Calculated properties

Q: What does DFT-PBEsol give for hexagonal close-packed zinc (at 10 GPa) (remark: doubtful)?
A: The average v_F is 14.20 10⁵ m/s.

Q: What does DFT-PBEsol give for cubic Mg2CeLa [Fm-3m] (-1% biaxial strain in the (001) plane)?
A: The average v_F is 1.137 10⁵ m/s, the largest on-site spin moment is 0.780 μB, the strain energy per atom is 0.718 meV atom⁻¹ and the half-trace of the in-plane stress tensor (compression negative) is -0.370 GPa.

Task: estimate the DFT-PBEsol result for HgCdSeTe [P4/mmm] (remark: doubtful).
Answer: average v_F 7.103 10⁵ m/s

Task: estimate the PBE+D3(BJ) result for tetragonal copper indium oxide (CuInO2) [P4mm] (remark: doubtful).
Answer: average v_F 5.665 10⁵ m/s

Task: estimate the DFT-PBE result for α-Ti [P63/mmc] (+1% uniaxial strain along [1-100]) (remark: doubtful).
Answer: average v_F 2.526 10⁵ m/s

Task: estimate the revPBE result for rhombohedral NiAg [R-3m].
Answer: average v_F 3.090 10⁵ m/s

Task: estimate the SCAN result for trigonal EuGeN2 [P3m1].
Answer: average v_F 0.945 10⁵ m/s and largest on-site spin moment 6.459 μB

Task: estimate the DFT-PBEsol result for rhombohedral IrCu [R-3m] (started as C2/m).
Answer: average v_F 3.788 10⁵ m/s

Q: What does WC give for tetragonal silver bismuth selenide (AgBiSe2) [P4/mmm] (remark: doubtful)?
A: The average v_F is 3.906 10⁵ m/s.

Q: What does DFT (LDA) give for TiMoN2 [P-3m1]?
A: The average v_F is 3.823 10⁵ m/s.

Task: estimate the WC result for cubic TiCo [Pm-3m] (at 8 GPa).
Answer: average v_F 3.363 10⁵ m/s

Task: estimate the DFT-PBEsol result for orthorhombic barium monosilicide (BaSi) [Cmcm] (at 0.5 GPa) (remark: doubtful).
Answer: average v_F 3.016 10⁵ m/s

Q: What does DFT-PBE give for Pd2InSn [P4/mmm]?
A: The average v_F is 8.402 10⁵ m/s.

Q: What does DFT-PBEsol give for CsCl-type MgPd (remark: doubtful)?
A: The average v_F is 6.096 10⁵ m/s.

Task: estimate the PBEsol+D3(BJ) result for hexagonal SrSn2 [P6/mmm] (remark: doubtful).
Answer: average v_F 6.672 10⁵ m/s

Task: estimate the DFT-PBEsol result for NiGe2 [P-3m1] (remark: doubtful).
Answer: average v_F 8.867 10⁵ m/s

Q: What does revPBE give for hexagonal NiCu [P-6m2]?
A: The average v_F is 3.481 10⁵ m/s.

Task: estimate the DFT-PBE result for ZrPb3 [I4/mmm] (remark: doubtful).
Answer: average v_F 4.800 10⁵ m/s

Task: estimate the DFT-PBE result for orthorhombic AlMo [Cmmm] (remark: doubtful).
Answer: average v_F 6.477 10⁵ m/s

Task: estimate the LDA (VWN) result for Sn2PbSi [Pmm2] (-1.5% biaxial strain in the (001) plane).
Answer: average v_F 5.953 10⁵ m/s

Q: What does DFT (LDA) give for cubic Al2Pb [Fm-3m]?
A: The average v_F is 9.026 10⁵ m/s.

Q: What does DFT-PBEsol give for cubic SiSn [Pm-3m]?
A: The average v_F is 13.62 10⁵ m/s and the relative energy vs. the R3m polymorph is 235.4 meV atom⁻¹.

Task: estimate the DFT (LDA) result for L12 Ni3Fe [Pm-3m] (remark: doubtful).
Answer: average v_F 2.956 10⁵ m/s

Task: estimate the SCAN result for D022 zirconium trialuminide (on the lattice of ZrGa3) (remark: doubtful).
Answer: average v_F 6.811 10⁵ m/s

Q: What does SCAN give for trigonal HfMoN2 [P-3m1] (+2.25% uniaxial strain along [1-100], other dimensions held) (remark: doubtful)?
A: The average v_F is 3.417 10⁵ m/s.

Q: What does DFT-r2SCAN give for monoclinic InGaSb2 [Cm] (remark: doubtful)?
A: The average v_F is 9.243 10⁵ m/s.

Task: estimate the DFT-PBEsol result for trigonal Ag2AuAl [P3m1] (at 2.5 GPa) (remark: doubtful).
Answer: average v_F 10.98 10⁵ m/s

Task: estimate the DFT-PBE result for cubic bismuth antimonide (BiSb) [Pm-3m].
Answer: average v_F 12.67 10⁵ m/s

Task: estimate the DFT-PBEsol result for cubic TaGe [Fm-3m] (remark: doubtful).
Answer: average v_F 6.102 10⁵ m/s

Q: What does DFT-PBE give for cubic Pd2ScHg [Fm-3m] (on the lattice of Pd2AuHg) (remark: doubtful)?
A: The average v_F is 5.974 10⁵ m/s.

Task: estimate the DFT-PBE result for CuCo [P-6m2].
Answer: average v_F 3.212 10⁵ m/s, spin polarization near E_F -65.56 %, shear modulus (VRH average) 64.67 GPa, Young's modulus (Voigt–Reuss–Hill average) 171.8 GPa, C11 295.3 GPa and C12 151.4 GPa

Task: estimate the optB86b-vdW result for hexagonal HfZrN2 [P-6m2] (+0.5% uniaxial strain along [1-100]) (remark: doubtful).
Answer: average v_F 4.623 10⁵ m/s